Within DFT (r2SCAN), monoclinic TlPu(AsO4)2 [C2/m, No. 12] is found to have a net magnetic moment μ of 0.25 μ_B/atom. trigonal KLiTeCl6 [P312, No. 149] was studied in r²SCAN+rVV10 shifted to the HSE06 gap, where its threshold energy for direct absorption of 1 per micrometer equals 3.80 eV, its calculated energy difference ΔE (absorption onset minus band gap) equals 0.00 eV, its threshold energy for direct absorption of 10 per micrometer equals 3.87 eV, its direct contribution to the absorption coefficient at 589 nm equals 0.00 per μm and its ideal solar conversion efficiency of a 0.5 micron thick PV cell without phonon-assisted absorption equals 0.2 %. Within r²SCAN+rVV10, rhombohedral ordered Rb0.5Na0.5At [R-3m, No. 166] is found to have a calculated smallest direct band-gap energy Eg,dir of 3.28 eV, a calculated energy gap including spin-orbit interaction of 2.42 eV and a calculated lowest direct energy gap with spin–orbit effects of 2.42 eV. monoclinic AgZnAl2 [C2/m, No. 12] was studied in DFT (r2SCAN), where its absorptive part of the interband relative permittivity at 3 eV equals 13 and its absorptive part of the interband relative permittivity at 5 eV equals 2.6.